Simulation summary

LuBi₂O₄Cl [P4/mmm] by DFT-HSE06 => calculated lowest direct bandgap 2.77 eV